compound, method, remark, reaction energy with each species adsorbed separately [eV]
decomposition of surface-bound SiH₂F to surface-bound SiH₂ and fluorine adatom on Ir(211), r2SCAN+rVV10//rev-vdW-DF2, not checked against measurements; a pose with a barely broken bond is lower, 0.19
surface reaction MoF(ads) + H(ads) → Mo(ads) + HF(ads) on Mo(110), RPBE//rev-vdW-DF2, this method puts whole depositions too far uphill, 1.87
CH₂CHCH₂(ads) → CH₂CH(ads) + CH₂(ads) on NiSi₂(111) with Si termination, optB88-vdW//rev-vdW-DF2, not checked against measurements, 0.77
the reaction H2* → 2 H* on Si/Ti-terminated C54-TiSi2(131) (axes a < b < c), optB88-vdW//rev-vdW-DF2, not checked against measurements, -0.07